Calculated properties

formula; space group; case; functional; remark; result; observed
TaMoNiAl; F-43m; +1.5% uniaxial strain along [001], other dimensions held; SevenNet-0 (machine-learned potential); -; "energy relative to the unstrained cell 2.256 meV/atom; uniaxial stress, positive in tension 3.182 GPa"; -
tetragonal Ta₄Nb₄Mo; No. 139; -; r2SCAN meta-GGA; -; "lattice constant a 9.875 Å; lattice constant c 3.271 Å; density 12.40 g/cm³; mean distance to the nearest neighbour 2.807 Å"; -
orthorhombic Ti₂TaAl₃; No. 65; -; PET-OMat-S (machine-learned potential); -; volume 16.4 Å³/atom; -
orthorhombic Mg₄Pd₃Cu; No. 69; -; r2SCAN meta-GGA; -; "lattice constant a 6.256 Å; lattice constant b 6.314 Å; lattice constant c 12.65 Å; density 6.378 g/cm³; mean distance to the nearest neighbour 2.722 Å"; -
cubic Li₃Sn; No. 225; -; HSE06 hybrid DFT; -; volume 17.4 Å³/atom; -
Sr3CaO4; Cmmm; -; MACE-MPA-0 (machine-learned potential); without LO-TO splitting; highest zone-center phonon 435 cm-1; -
Mg2SbAs3; Cmc21; at 2 GPa; HSE06 hybrid DFT; -; "longest distance from Sb to its first shell of neighbours 2.627 Å; change in volume -3.667 %"; -
rhombohedral Bi₂RuAlO₆; No. 148; -; r2SCAN meta-GGA; -; calculated band gap 0.00 eV; -
RhCu7; Fm-3m; -; DFT (PBEsol); -; formation energy 0.01 eV/atom; -
triclinic ordered HgAs₀.₇₅P₁.₂₅; No. 1; -; PET-OMat-S+D3(BJ) (machine-learned potential); -; formation energy 0.14 eV/atom; -
MgAgCl3; R-3; -; PET-OMAD-S (machine-learned potential); -; bulk modulus 44 GPa; -
orthorhombic SrCuO₂; No. 63; -2% [010] uniaxial strain; HISS; -; magnetic moment 0.25 μB/atom; -
Li3NbO4; I-43m; -; GW (G0W0@r2SCAN); -; "onset of strong absorption (10 per μm) 6.703 eV; reflectance at 589 nm 10.09 %; refractive index at 589 nm 1.931; extinction coefficient at 589 nm 0.000; refractive index at 193 nm 2.572; extinction coefficient at 193 nm 0.028"; -
LaNi2AsN; Cmcm; -; r2SCAN meta-GGA; -; density of states within about 0.2 eV of the Fermi level 0.664 states/eV per atom; -
monoclinic ordered Ga₀.₄In₀.₆N; No. 12; -; GW (G0W0@PBE); -; calculated band gap 1.00 eV; -
cubic Os₃Si; No. 225; -; HSE06 hybrid DFT; -; volume 13.7 Å³/atom; -
trigonal Fe₂In₃; No. 164; (0001) in-plane biaxial strain of -1%; r2SCAN meta-GGA; -; magnetic moment 0.96 μB/atom; -
tetragonal AuBGeS₄; No. 82; -; HSE06 hybrid DFT; doubtful; electron effective mass 0.30 m_e; -
triclinic C₅H₇N₁₁O₆; No. 2; at 0.5 GPa; HSE06+D3(BJ); doubtful; hole mass (harmonic mean over directions) 4.444 m_e; -
orthorhombic Pd₅Ge; No. 67; -; vdW-DF3-opt1; -; volume 14.7 Å³/atom; -
rhombohedral Ta₅W₃; No. 155; -; optB88-vdW; -; density of states within about 0.2 eV of the Fermi level 1.079 states/eV per atom; -
tetragonal Pt₂AgCu₃; No. 123; -; PET-OMat-S (machine-learned potential); -; bulk modulus 155 GPa; -
monoclinic Ti₂W₃Ni; No. 5; at 4 GPa; EAM (force field); doubtful; volume 15.7 Å³/atom; -
Mg4Ga2N; I41/amd; -; PET-MAD-S 1.6 (machine-learned potential); without LO-TO splitting; highest zone-center phonon 556 cm-1; -
cubic Fe₃Al (triiron aluminide); No. 225; (111) in-plane biaxial strain of +1%; DFT (PBEsol); -; "orbital moment of the most magnetic element 0.056 μB; energy relative to the unstrained cell 2.740 meV/atom; mean in-plane stress, positive in tension 4.252 GPa"; -
tetragonal La₄O₃; No. 139; (001) in-plane biaxial strain of +1%; MN15-L; -; calculated band gap 0.00 eV; -
hexagonal LaFBr₂; No. 194; -; rev-vdW-DF2; -; volume 26.8 Å³/atom; -
tetragonal LuSnO; No. 129; -; MACE-MPA-0 (machine-learned potential); -; formation energy -2.31 eV/atom; -
rhombohedral RbNa₂Li₃P₂; No. 166; -; DFT (PBEsol); -; electron effective mass 0.17 m_e; -
orthorhombic Co₂AgRu₄; No. 44; -; DFT (PBEsol); doubtful; magnetic moment 0.24 μB/atom; -
orthorhombic InS (indium(II) sulfide); No. 58; +0.5% [001] uniaxial strain; DFT (PBEsol); doubtful: it relaxed to a cell whose proportions differ from the given one's by over 8%; electron effective mass 0.24 m_e; unstrained InS (orthorhombic, Pnnm): electron mass = 0.4 m_e
orthorhombic SrGa₂O₄ (strontium gallate); No. 62; -; SevenNet-0 (machine-learned potential); -; bulk modulus 153 GPa; -